DFT results

Formula & Symmetry & Case & Functional & Theoretical band gap [eV] \\
\hline
C$_{6}$H$_{6}$In$_{2}$F$_{2}$S$_{4}$ & P$\bar{1}$ & 1 GPa & HSE06+D3 & 4.18 \\
Ga2TeS & P3m1 & P3m1 order with 17% unlike pairs & B3PW91 & 1.17 \\